First-principles data

formula & space group & case & functional & remark & result \\
\hline
NbW$_3$S$_6$Se$_2$ & Imm2, #44 & - & r²SCAN+D3(BJ) & - & lattice parameter a 3.245 Å; unit-cell edge length b 24.87 Å; c-axis length 5.620 Å \\
Mo$_2$NiAl$_5$ & P4/mmm, #123 & neutral Ni-site vacancy, 32-atom cell, from the pure elements & DFT (r2SCAN) & doubtful & formation energy 1.2 eV \\
Ac$_2$SnAt$_2$ & - & Ge-for-Sn substitution in a sheet, 1 in 7 & DFT (PBEsol) & - & conduction band minimum below the vacuum level 4.1 eV \\
BeHg$_6$Te$_7$ & R3, #146 & Ga-for-Hg substitution (site 1 of 2), 1 in 12 & DFT (r2SCAN) & doubtful & substitution energy -0.1 eV \\
Ba$_2$MgAg$_2$ & P4/mbm, #127 & neutral Ag-site vacancy, 30-atom cell, from the pure elements & DFT (PBEsol) & - & formation energy 0.4 eV \\
ScTe & P63/mmc & Br substituting for Te (site 2 of 2), 1 in 16 & DFT (PBEsol) & - & N(E) within ~0.4 eV of E$_F$ 0.675 states/eV per atom \\
CaMnFeSi$_2$ (1 0 0) surface & I-4m2, #119 & 7.7 Å film & HISS & - & work function φ 3.8 eV \\
IrInO$_4$ (0 0 1) surface & P2/c, #13 & 5.3 Å film & HISS+SOC & doubtful & calculated smallest valence-to-conduction band gap at the same k-point 2.288 eV \\
Ru$_3$Ni & P-6m2, #187 & - & DFT (r2SCAN) & - & mean atomic volume 13 Å^3/atom \\
Cd$_2$SePo & I-42d, #122 & - & HISS+SOC & - & calculated energy gap 0.4 eV \\
Nb2V2B3 & C2/m & - & r²SCAN-L & - & heat of formation -0.4 eV/atom \\
In$_3$AlN$_3$P & P3m1, #156 & neutral N interstitial, 32-atom cell, from the pure elements & MACE-MPA-0 (machine-learned potential) & - & formation energy 1.0 eV \\